Simulation summary

SnSb2Te4 (R-3m), freestanding sheet, 2-layer; HSE06; theoretical smallest direct gap: 0.587 eV
CaCl2-type titanium dioxide, H-on-O substitution (H(O)), biaxial ε_∥ = -1.5% on (100), 6.25% H; LDA (remark: doubtful); net spin magnetization integrated over the cell: 0.000 μ_B; max. atomic spin moment m_s: 0.000 μ_B
Sn3ZnO4 (P-1), neutral Zn-on-Sn antisite defect (Zn(Sn)) (site 2 of 3), 32-atom supercell, elemental reference states; MACE-MPA-0+D3(BJ) (machine-learned potential) (remark: doubtful: it relaxed to a cell whose proportions differ from the given one's by over 8%); E_form: 0.8 eV
TiCoPtAl (Pmmm); PBEsol; N(E) within ~0.4 eV of E_F: 0.995 states/eV per atom; shear modulus (VRH average): 79.94 GPa; aggregate Young's modulus Y (VRH): 211.8 GPa; VRH Poisson's ratio: 0.325
ZrTiS6 (Pm), sheet, 1 layer; PBE+D3(BJ); theoretical energy gap: 0.6 eV
HfMo2Si6 (C222), (0 0 1) facet, 6.5 Å thick; PBEsol; theoretical energy gap: 0.0 eV
FeCoPt (Imm2), (100) surface, 5.3 Å film; PBEsol; net magnetic moment μ: 1.7 Bohr magnetons per atom
titanium trisulfide (P21/m), freestanding sheet, thickness 1 layer; HSEsol; ionisation energy: 5.9 eV
Sn4Ge5Si5 (P1), neutral Li interstitial defect (Li(i)), 28-atom supercell, elemental reference states; PBE (remark: doubtful: it includes the strain energy of another functional's geometry); E_form: 0.2 eV
hcp hafnium (P63/mmc), (10-10) facet, 10.9 Å thick; rev-vdW-DF2; N(E) within ~0.2 eV of E_F: 1.323 states/eV per atom
Cs2HfS3 (P21/m), (0 1 0) facet, 3.9 Å thick; HSE06@PBE; theoretical energy gap: 3.7 eV
NiAs-type chromium monotelluride, (10-10) facet, 3.5 Å thick; revPBE; work function: 4.3 eV